First-principles data

the reaction Ru(Me-amd)2(CO)2* → Ru(Me-amd)2(CO)* + CO* on Ru(0001) precovered with 10.1 H per nm² (1.59 nm² cell, Me-amd: N,N'-dimethylacetamidinate) was studied in rev-vdW-DF2 (remark: this method missed its lab check on clean surfaces' barriers; the search may have missed a lower arrangement of the layer; it binds differently on the clean surface), where its energy of the transition state less that on the clean surface, both relative to the gas equals 0.52 eV.